Computed values

formula & symmetry & functional & result \\
\hline
Ca$_{2}$GeO$_{4}$ (calcium orthogermanate) & Fddd, No. 70 & r2SCAN & rms displacement along one axis at 298 K (Ca) 0.083 Å; rms displacement along one axis at 298 K (Ge) 0.070 Å; rms displacement along one axis at 298 K (O) 0.092 Å \\
delta-cesium lead triiodide & - & r2SCAN+rVV10 & rms displacement along one axis at 298 K (Cs) 0.177 Å; rms displacement along one axis at 298 K (Pb) 0.154 Å; rms displacement along one axis at 298 K (I) 0.162 Å \\
CsH$_{5}$N$_{2}$ & Pnma, No. 62 & r2SCAN & rms displacement along one axis at 298 K (Cs) 0.189 Å; rms displacement along one axis at 298 K (N) 0.193 Å; rms displacement along one axis at 298 K (H) 0.250 Å \\
AgCuS (silver copper sulfide) & Pnma, No. 62 & r2SCAN & rms displacement along one axis at 298 K (Ag) 0.192 Å; rms displacement along one axis at 298 K (Cu) 0.146 Å; rms displacement along one axis at 298 K (S) 0.122 Å \\
B$_{4}$Ti$_{3}$ & Immm, No. 71 & r2SCAN & rms displacement along one axis at 298 K (Ti) 0.048 Å; rms displacement along one axis at 298 K (B) 0.059 Å \\
CaO$_{4}$Rh$_{2}$ & Pnma, No. 62 & r2SCAN & rms displacement along one axis at 298 K (Ca) 0.071 Å; rms displacement along one axis at 298 K (Rh) 0.050 Å; rms displacement along one axis at 298 K (O) 0.069 Å \\
Zn2TeSe & P-4m2 & r2SCAN+rVV10 & rms displacement along one axis at 298 K (Zn) 0.119 Å; rms displacement along one axis at 298 K (Te) 0.102 Å; rms displacement along one axis at 298 K (Se) 0.102 Å \\
Ga$_{2}$La & P6/mmm, No. 191 & r2SCAN & rms displacement along one axis at 298 K (La) 0.082 Å; rms displacement along one axis at 298 K (Ga) 0.105 Å \\
CuGa$_{2}$Nb & P4/mmm, No. 123 & r2SCAN & rms displacement along one axis at 298 K (Nb) 0.060 Å; rms displacement along one axis at 298 K (Cu) 0.090 Å; rms displacement along one axis at 298 K (Ga) 0.075 Å \\
AsLiMnO$_{5}$ & P$\bar{1}$, No. 2 & r2SCAN+U & rms displacement along one axis at 298 K (Li) 0.131 Å; rms displacement along one axis at 298 K (Mn) 0.058 Å; rms displacement along one axis at 298 K (As) 0.060 Å; rms displacement along one axis at 298 K (O) 0.081 Å \\
NiO$_{6}$Sr$_{4}$ & R$\bar{3}$c, No. 167 & r2SCAN+U & rms displacement along one axis at 298 K (Sr) 0.078 Å; rms displacement along one axis at 298 K (Ni) 0.059 Å; rms displacement along one axis at 298 K (O) 0.081 Å \\
LaZnInS3 & Pnma & r2SCAN & rms displacement along one axis at 298 K (La) 0.097 Å; rms displacement along one axis at 298 K (Zn) 0.119 Å; rms displacement along one axis at 298 K (In) 0.177 Å; rms displacement along one axis at 298 K (S) 0.105 Å \\